First-principles data

With PBEsol (partly with r²SCAN force constants) + T-matrix and Boltzmann transport, we obtain for Hf on Si's site in beta-Si3N4 in P63/m (charge -2, no free-carrier scattering, 1e20 defects/cm³, averaged over directions) (remark: the same calculation in r2SCAN missed its lab check on dopants that give free carriers; the defect's scattering is probably a little low; this method makes the pure crystal's conductivity far too high) an added thermal resistivity at 300 K of 18 m K/kW.